Calculated properties

| Compound | Case | Method | Remark | Bader charge of Ta (ground state) [e] | Bader charge of Ta (with the core hole, counting its charge) [e] |
|---|---|---|---|---|---|
| clean, distorted cubic TaN(100) surface | surface Ta atom (bonded to 5 N, and to N of the adsorbate; 0.6 Å below the adsorbate-free surface's top heavy atom; one of 2 alike) beside intact adsorbed N2H4, areal coverage of 0.65 per square nanometer | r2SCAN on r2SCAN+rVV10 geometries | the thin slab distorts; the surface is metastable, as it has a lower form | 1.82 | 1.34 |